Task: estimate the BLYP result for tetragonal LaSiGeNbO₈ [I-4m2, no. 119].
Answer: E_form -2.54 eV/atom

Q: What does LDA give for a two-dimensional crystal of rhombohedral cadmium diiodide [R3m, no. 160] (1L) (remark: doubtful: it includes the strain energy of another functional's geometry)?
A: The E_form is -0.83 eV/atom.